Formula & Symmetry & Method & Result \\
\hline
Sr3Pd4Ga2 & C2/m & r2SCAN & elastic constant (C11) 82.8 GPa; elastic constant (C12) 42.0 GPa; elastic constant (C13) 40.5 GPa; elastic constant (C22) 120 GPa; elastic constant (C23) 54.8 GPa; elastic constant (C33) 93.9 GPa \\
Ac$_2$O$_3$ & P$\bar{3}$m1, trigonal & r2SCAN & elastic constant (C11) 190 GPa; elastic constant (C12) 113 GPa; elastic constant (C13) 73.7 GPa; elastic constant (C33) 118 GPa; elastic constant (C44) 56.5 GPa; elastic constant (C14) 25.0 GPa \\
BrI$_3$Pb$_3$S & P2$_1$/m, monoclinic & r2SCAN+rVV10 & elastic constant (C11) 34.1 GPa; elastic constant (C12) 19.3 GPa; elastic constant (C13) 15.3 GPa; elastic constant (C22) 37.6 GPa; elastic constant (C23) 17.7 GPa; elastic constant (C33) 31.1 GPa \\
Ca$_4$Ir$_8$P$_7$ & P2$_1$/m, monoclinic & r2SCAN & elastic constant (C11) 268 GPa; elastic constant (C12) 134 GPa; elastic constant (C13) 129 GPa; elastic constant (C22) 260 GPa; elastic constant (C23) 126 GPa; elastic constant (C33) 260 GPa \\
GdPdSb$_2$ & P4/nmm, tetragonal & r2SCAN & elastic constant (C11) 113 GPa; elastic constant (C12) 47.5 GPa; elastic constant (C13) 55.8 GPa; elastic constant (C33) 104 GPa; elastic constant (C44) 33.3 GPa; elastic constant (C66) 32.4 GPa \\
CuLaSn & P6$_3$/mmc, hexagonal & r2SCAN & elastic constant (C11) 148 GPa; elastic constant (C12) 50.5 GPa; elastic constant (C13) 43.7 GPa; elastic constant (C33) 88.5 GPa; elastic constant (C44) 44.9 GPa \\
Ga$_2$PtTi & P4/mmm, tetragonal & r2SCAN & elastic constant (C11) 232 GPa; elastic constant (C12) 138 GPa; elastic constant (C13) 115 GPa; elastic constant (C33) 226 GPa; elastic constant (C44) 73.6 GPa; elastic constant (C66) 64.0 GPa \\
BO$_3$Sb & P2$_1$/c, monoclinic & r2SCAN+rVV10 & elastic constant (C46) -19.7 GPa \\
epsilon-O$_5$PV & Cc, monoclinic & r2SCAN & elastic constant (C46) -8.1 GPa \\
CaO$_4$V$_2$ & P2$_1$/m, monoclinic & r2SCAN+U & elastic constant (C11) 243 GPa; elastic constant (C12) 68.0 GPa; elastic constant (C13) 83.1 GPa; elastic constant (C22) 260 GPa; elastic constant (C23) 61.3 GPa; elastic constant (C33) 265 GPa \\
H$_8$MnN$_4$S$_4$Sb$_2$ & C2/c, monoclinic & r2SCAN+rVV10 & elastic constant (C44) 11.2 GPa; elastic constant (C55) 19.3 GPa; elastic constant (C66) 23.6 GPa; elastic constant (C15) 7.5 GPa; elastic constant (C25) 3.2 GPa; elastic constant (C35) 6.6 GPa \\
ScCoRhSi2 & I-4m2 & r2SCAN & elastic constant (C11) 273 GPa; elastic constant (C12) 135 GPa; elastic constant (C13) 107 GPa; elastic constant (C33) 307 GPa; elastic constant (C44) 88.0 GPa; elastic constant (C66) 125 GPa \\
CN$_2$O$_3$Y$_6$ & C2/m, monoclinic & r2SCAN & elastic constant (C44) 112 GPa; elastic constant (C55) 111 GPa; elastic constant (C66) 113 GPa; elastic constant (C15) -6.5 GPa; elastic constant (C25) 6.1 GPa; elastic constant (C35) 0.0 GPa \\
C11H12O2S2 & P21 & r2SCAN+rVV10 & elastic constant (C44) 1.3 GPa; elastic constant (C55) 8.1 GPa; elastic constant (C66) 7.7 GPa; elastic constant (C15) 3.1 GPa; elastic constant (C25) 0.4 GPa; elastic constant (C35) 3.7 GPa \\
Mn$_8$Nb$_3$Sc & Cm, monoclinic & r2SCAN & elastic constant (C11) 212 GPa; elastic constant (C12) 18.5 GPa; elastic constant (C13) 46.8 GPa; elastic constant (C22) 230 GPa; elastic constant (C23) 21.0 GPa; elastic constant (C33) 226 GPa \\
Ba$_2$Mn$_2$O$_5$ & Pbam, orthorhombic & r2SCAN+U & elastic constant (C11) 195 GPa; elastic constant (C12) 62.4 GPa; elastic constant (C13) 71.1 GPa; elastic constant (C22) 209 GPa; elastic constant (C23) 80.4 GPa; elastic constant (C33) 233 GPa \\